We ran HSE06 at r2SCAN's lattice on Va_{O}–Si_{Y} in cubic Y2O3 (defect charge +2, C1 point symmetry) and found that its mean distance from Si to 4 O neighbours (for the defect's Si) is 1.683 Å.
We ran RPBE at r2SCAN's lattice on Si_{Ge}–Hf_{Ge} in alpha-quartz GeO2 (space group P3_121) (defect charge 0, C1 point symmetry) and found that its mean distance from Si to 4 O neighbours (for the defect's Si) is 1.639 Å.
We ran PBEsol at r2SCAN's lattice on Si_{In}–Ge_{In} in bixbyite In2O3 (space group Ia-3) (defect charge +2, C1 point symmetry) and found that its mean distance from Si to 4 O neighbours (for the defect's Si) is 1.709 Å.